Computed values

Q: What does PBEsol+DMFT give for Al$_6$Ga$_2$Mn (P$\bar{6}$2m, #189)?
A: The largest local d moment surviving at long times in the paramagnet is 0.280 μ_B, the largest instantaneous d-shell magnetic moment is 1.855 μ_B and the mass enhancement m*/m is 1.140.

Q: What does rev-vdW-DF2 give for HfS$_3$ (P2$_1$/m, #11) (-0.5% uniaxial strain parallel to [010])?
A: The strain energy E$_s$ is 0.261 meV per atom and the uniaxial stress (tension positive) is -0.754 GPa.

Task: estimate the r2SCAN result for AlAuSc (P$\bar{6}$2c, #190) (under biaxial strain of -0.8% in the (10$\bar{1}$0) plane).
Answer: mean density of states in a window of roughly ±0.4 eV centred on E$_F$ 0.410 states/eV per atom and average in-plane stress (σ$_{xx}$ + σ$_{yy}$)/2 (tensile > 0) -1.549 GPa

Task: estimate the vdW-DF3-opt2 result for L10 AuCu (+1.6% [110] uniaxial strain, lateral dimensions fixed).
Answer: calculated electronic band gap 0.0 eV

Task: estimate the PET-OMat-S (machine-learned potential) result for As$_2$Ga$_2$Sr (P6$_3$/mmc, #194) (keeping the SrGa$_2$P$_2$ lattice).
Answer: elastic stiffness coefficient c$_{44}$ 42.96 GPa, Voigt-Reuss-Hill Poisson ratio ν$_{VRH}$ 0.268, polycrystalline longitudinal sound velocity 4.892 km/s, polycrystalline shear wave velocity 2.755 km/s and Debye characteristic temperature from elastic data 321.4 K

Task: estimate the r2SCAN result for wurtzite ZnTe (P63mc) (-0.8% biaxial strain in the (10-10) plane).
Answer: effective mass of electrons 0.12 m0
In the lab, unstrained ZnTe (F-43m) shows an electron mass of 0.12 m_e (weighted average over directions).

Task: estimate the PBEsol+DMFT result for CoCu (P3m1, #156).
Answer: calculated electronic band gap 0.0 eV

Task: estimate the optB88-vdW result for Co$_2$NbTa$_3$W$_2$ (Pmm2, #25) (remark: doubtful: it includes the strain energy of another functional's geometry).
Answer: formation enthalpy -0.1 eV/atom

Q: What does SCAN+rVV10 give for Au$_2$Ni (Cmmm, #65)?
A: The mean density of states in a window of roughly ±0.2 eV centred on E$_F$ is 0.958 states/eV per atom.

Q: What does N12 give for AgCuIn2S4 (I-42m)?
A: The k at 193 nm is 1.805.

Task: estimate the MACE-MPA-0 (machine-learned potential) result for NbSe$_8$Ti$_3$ (P$\bar{6}$m2, #187) (remark: doubtful: it includes the strain energy of another functional's geometry).
Answer: formation enthalpy -1.0 eV/atom

Task: estimate the rev-vdW-DF2 result for Nb$_2$PtS$_6$ (C2/m, #12) (under biaxial strain of +1.2% in the (001) plane).
Answer: mean density of states in a window of roughly ±0.2 eV centred on E$_F$ 0.149 states/eV per atom, strain energy E$_s$ 1.641 meV per atom and average in-plane stress (σ$_{xx}$ + σ$_{yy}$)/2 (tensile > 0) 1.352 GPa

Q: What does r2SCAN give for CsBrF6 (R-3m)?
A: The calculated electronic band gap is 4.1 eV.

Task: estimate the r2SCAN result for Ca2La2Pd2CuAg (Cm).
Answer: shortest Ca–neighbor distance in the first coordination shell 3.065 Å and maximum distance from Ca to its first-shell neighbors 3.180 Å

Q: What does PBEsol give for AgEuPt$_4$ (F$\bar{4}$3m, #216) (remark: not the ground state; doubtful)?
A: The mean density of states in a window of roughly ±0.2 eV centred on E$_F$ is 1.928 states/eV per atom.

Q: What does LDA give for Sn4HgSeTe4 (I4mm)?
A: The mean atomic volume is 29 Å³/atom.